Calculated properties

compound  case  functional  remark  surface energy σ (mean of both faces) [J m⁻²]  excess energy over the monoclinic bulk crystal (space group P21/c) [meV per cation]  magnitude of the vacuum-level offset between the two faces [eV]
a free-standing (110) film of 6 cation layers cut from monoclinic (P21/c) ZrO2  bare  r²SCAN+rVV10  not checked against measurements  1.7  680.4  0.00